Calculated properties

We ran HSE on trigonal BaRu₂O₆ (P3̄1m) and found that its C11 is 183.4 GPa, its C12 is 171.0 GPa, its C13 is 57.12 GPa, its C33 is 94.43 GPa and its C44 is 28.98 GPa.

When tetragonal FrTl₂Cl₃ (I4/mmm) is calculated with GGA-PBEsol (remark: doubtful: the cell is unstable against strain in DFT), the C11 is 26.65 GPa, the C12 is 20.63 GPa, the C13 is 6.31 GPa, the C33 is 41.50 GPa and the C44 is -10.86 GPa.

When tetragonal ScHfAg₄ (P4/mmm) is calculated with PET-OMAD-S (machine-learned potential), the C11 is 121.5 GPa, the C12 is 121.4 GPa, the C13 is 80.27 GPa, the C33 is 191.9 GPa and the C44 is 59.29 GPa.

We ran SevenNet-0+D3(BJ) (machine-learned potential) on trigonal ScAgS₂ (P3m1) and found that its C11 is 84.43 GPa, its C12 is 54.79 GPa, its C13 is 58.00 GPa, its C33 is 113.0 GPa and its C44 is -15.55 GPa.

We ran PET-OMat-S (machine-learned potential) on hexagonal Y₂Ag (P6̄2m) and found that its C11 is 59.72 GPa, its C12 is 64.14 GPa, its C13 is 37.02 GPa, its C33 is 77.47 GPa, its C44 is 26.94 GPa and its ω_max(Γ) of the simulation cell is 173.5 1/cm.

We ran PET-MAD-S 1.6 (machine-learned potential) on trigonal WCuAl (P3₁12) and found that its C11 is 218.9 GPa, its C12 is 157.9 GPa, its C13 is 114.8 GPa, its C33 is 333.6 GPa and its C44 is 70.49 GPa.

When hexagonal U₂OsAl₃ (P6₃/mmc) is calculated with GGA-PBEsol (remark: doubtful: the cell is unstable against strain in DFT), the C11 is 48.16 GPa, the C12 is 231.2 GPa, the C13 is 91.17 GPa, the C33 is 223.1 GPa and the C44 is 51.31 GPa.

We ran PET-OMat-S (machine-learned potential) on Pt2PdSn6 (P-3m1) and found that its C11 is 90.12 GPa, its C12 is 86.14 GPa, its C13 is 85.75 GPa, its C33 is 93.21 GPa and its C44 is 3.76 GPa.

When BeNa2SiSe4 (I-4) is calculated with GGA-PBEsol (remark: doubtful: the cell is unstable against strain in DFT), the C11 is 75.41 GPa, the C12 is 26.19 GPa, the C13 is 28.64 GPa, the C33 is 30.80 GPa and the C44 is 20.80 GPa.

When tetragonal barium zirconate (I4/mcm) is calculated with GGA-PBEsol, the C11 is 264.4 GPa, the C12 is 93.29 GPa, the C13 is 94.57 GPa and the C33 is 324.0 GPa.

We ran GGA-PBEsol on cubic Rb₂MnI₆ (Fm3̄m) and found that its C11 is 13.62 GPa, its C12 is 13.47 GPa, its C44 is 8.08 GPa and its max. atomic spin moment ms is 3.228 μ_B.

We ran PET-OMAD-S (machine-learned potential) on tetragonal CaPt₂GeSi (P4/nmm) and found that its C11 is 161.9 GPa, its C12 is 81.54 GPa, its C13 is 118.4 GPa, its C33 is 175.6 GPa and its C44 is 40.26 GPa.

We ran SevenNet-0 (machine-learned potential) on orthorhombic TaCuZn₂ (Cmmm) and found that its C11 is 130.6 GPa, its C12 is 154.3 GPa, its C13 is 132.0 GPa, its C33 is 133.8 GPa and its C44 is 47.21 GPa.

When cubic PtPdCu₂ (Fm3̄m) is calculated with EAM (force field), the C11 is 129.4 GPa, the C12 is 155.2 GPa and the C44 is 83.08 GPa.

We ran GGA-PBEsol on tetragonal BaMgO₂ (P4/nmm) (remark: doubtful: the cell is unstable against strain in DFT) and found that its C11 is 98.84 GPa, its C12 is 175.0 GPa, its C13 is 42.77 GPa, its C33 is 173.6 GPa and its C44 is 39.75 GPa.

When Ba2NiGe (R3m) is calculated with PET-OMat-S (machine-learned potential), the C11 is 38.02 GPa, the C12 is 12.11 GPa, the C13 is -0.17 GPa, the C33 is -0.20 GPa and the C44 is -0.04 GPa.

When hexagonal RhAl₆Ge₂ (P6̄2m) is calculated with PET-OMat-S (machine-learned potential), the C11 is 101.9 GPa, the C12 is 102.7 GPa, the C13 is 54.10 GPa, the C33 is 98.95 GPa and the C44 is 14.73 GPa.

When cubic H₄NF (P4̄3m) is calculated with SevenNet-l3i5 (machine-learned potential), the C11 is 95.58 GPa, the C12 is 42.07 GPa and the C44 is -12.71 GPa.

We ran GGA-PBEsol on Ti4Nb4Rh (I4/mmm) (remark: doubtful: the cell is unstable against strain in DFT) and found that its C11 is 234.8 GPa, its C12 is 107.1 GPa, its C13 is 130.0 GPa, its C33 is 219.0 GPa and its C44 is 18.41 GPa.

We ran PET-OMat-S (machine-learned potential) on rhombohedral TiTa₄NbGe₃ (R3) (remark: doubtful: the cell is unstable against strain in DFT) and found that its C11 is 187.1 GPa, its C12 is 105.9 GPa, its C13 is 121.4 GPa, its C33 is 233.2 GPa and its C44 is 56.79 GPa.

We ran PET-MAD-S 1.6 (machine-learned potential) on tetragonal KLi₂F₃ (I4/mmm) (remark: doubtful: the cell is unstable against strain in DFT) and found that its C11 is 66.92 GPa, its C12 is 98.14 GPa, its C13 is 12.10 GPa, its C33 is 95.51 GPa and its C44 is 19.57 GPa.

We ran WC on hexagonal lithium peroxide (P6̄m2) and found that its C11 is 170.8 GPa, its C12 is 62.80 GPa, its C13 is 0.23 GPa and its C33 is 235.5 GPa.

When Fe2Te (P-3m1) is calculated with rVV10, the C11 is 112.9 GPa, the C12 is 31.88 GPa, the C13 is 19.35 GPa, the C33 is 58.80 GPa, the C44 is 12.24 GPa and the ν_VRH is 0.280.

When CaRhSb2 (P4/nmm) is calculated with PET-OMat-S (machine-learned potential), the C11 is 98.69 GPa, the C12 is 37.22 GPa, the C13 is 33.73 GPa, the C33 is 70.23 GPa and the C44 is -49.40 GPa.

When tetragonal Zr₂MoGe₂ (P4/mbm) is calculated with MACE-MPA-0 (machine-learned potential), the C11 is -106.3 GPa, the C12 is 446.6 GPa, the C13 is 81.70 GPa, the C33 is 217.0 GPa and the C44 is 104.5 GPa.

When tetragonal ordered Hg₀.₅Zn₀.₅Se (I4̄2d) is calculated with WC, the C11 is 68.61 GPa, the C12 is 50.05 GPa, the C13 is 51.11 GPa and the C33 is 68.59 GPa.

When RbCl2F (P4/mmm) is calculated with GGA-PBEsol, the C11 is 29.47 GPa, the C12 is 12.59 GPa, the C13 is 5.84 GPa, the C33 is 92.32 GPa and the C44 is -0.24 GPa.

When tetragonal Ni₂HfGe₂ (P4/nmm) is calculated with SevenNet-0 (machine-learned potential), the C11 is 154.0 GPa, the C12 is 156.6 GPa, the C13 is 137.7 GPa, the C33 is 210.2 GPa and the C44 is 18.29 GPa.

We ran PET-OMat-S (machine-learned potential) on Zr4NiGa (P4/mcc) and found that its C11 is 141.3 GPa, its C12 is 83.34 GPa, its C13 is 78.94 GPa, its C33 is 134.7 GPa and its C44 is 37.55 GPa.

When rhombohedral MgSnSi₂O₆ (R3) is calculated with SevenNet-l3i5+D3(BJ) (machine-learned potential), the C11 is 242.4 GPa, the C12 is 83.01 GPa, the C13 is 8.29 GPa, the C33 is 30.18 GPa and the C44 is -4.05 GPa.

We ran GGA-PBEsol on cubic VIrCuGa (F4̄3m) (remark: doubtful: the cell is unstable against strain in DFT) and found that its C11 is 204.2 GPa, its C12 is 226.5 GPa and its C44 is 101.2 GPa.

When rhombohedral barium titanate is calculated with r²SCAN, the C11 is 260.5 GPa, the C12 is 72.51 GPa, the C13 is 32.96 GPa, the C33 is 240.4 GPa and the C44 is 40.72 GPa.